Simulation summary

1. interstitially incorporated O2 molecule in underdense amorphous InGaZnO4 (density 4.75 g cm⁻³), site next to a void, relaxing at q = 0 to triplet O2 with no O–metal bonds: HSE06 (remark: a learned potential made the glass; not checked against measurements, and a related check on crystals missed; one site in one model; includes a lasting rearrangement of the glass) effective correlation energy U 0.33 eV
2. an N vacancy near the interface of Si3N4 on Si(001), 0.1 Å into the Si from interface 1, at a site bonded to 3 Si: HSE06 (remark: one site in one model; this method missed its lab check) effective correlation energy U (charge 0) 0.44 eV
3. molecular O2 at an interstitial site in a-In-Ga-O (In:Ga atomic ratio 1:1), site next to a void, relaxing at q = 0 to triplet O2 with no O–metal bonds: DD-PBE0 (remark: a learned potential made the glass; not checked against measurements, and a related check on crystals missed; one site in one model) effective correlation energy U 0.61 eV
4. peroxide O-O dimer (self-trapped holes, defect charge +2) in amorphous In-Zn-O (1:5 In:Zn), within a few Å of an O site at the valence band maximum, originally coordinated to four Zn atoms at 1.88, 2.01, 2.06 and 2.09 Å: HSE06 (remark: a learned potential made the glass; not checked against measurements, and a related check on crystals missed; a single hole may be bound too weakly; one site in one model) effective correlation energy U -0.74 eV
5. O-site N dopant in amorphous InGaZnO (In/Ga/Zn = 2/1/1), O site originally coordinated by Ga (1.84 Å), Zn (1.86 Å) and In (2.14 Å): HSE06 (relaxed in HSE06) (remark: a learned potential made the glass; not checked against measurements, and a related check on crystals missed; one site in one model; includes a lasting rearrangement of the glass) effective correlation energy U -0.76 eV
6. oxygen interstitial (O_i) in a-In-Ga-Zn-O with In:Ga:Zn = 1:3:6, at a site where it rests at charge 0 as a peroxide ion, with O bonded to Ga at 1.95 Å, Zn at 2.00 Å, Zn at 2.23 Å, and O bonded to In at 2.31 Å, In at 2.36 Å: HISS (remark: a learned potential made the glass; not checked against measurements, and a related check on crystals missed; a single hole may be bound too weakly; one site in one model; includes a lasting rearrangement of the glass) effective correlation energy U -1.13 eV
7. molecular O2 at an interstitial site in a-In-Ga-O (In:Ga atomic ratio 2:1), at a site beside a void where it rests at charge 0 as a triplet O2 molecule, with O bonded to In at 2.40 Å, and O bonded to In at 2.63 Å: HISS (remark: a learned potential made the glass; not checked against measurements, and a related check on crystals missed; one site in one model) effective correlation energy U 1.42 eV
8. C_i near the SiO2/4H-SiC interface on the polar c-plane faces, 0.6 Å into the amorphous SiO2 from interface 2, the C face, (000-1), of 4H-SiC against SiO2, bonded to 1 C + 2 O at charge +2, bonded to 1 C + 1 H + 1 O + 1 Si at charge -2: r2SCAN (remark: one site in one model; includes a wider rearrangement of the stack; the defect moves or rebonds away from this site; the same calculation in HSE06 missed its lab check) effective correlation energy U (charge -1) 0.22 eV